Compound & Space group & Theory & Volume [Å³/atom] \\
\hline
trigonal IrNaRbBr6 & P312 & r2SCAN+rVV10 & 34.4 \\
cubic Rh4Ag3SrO12 & Im-3 & r²SCAN & 11.0 \\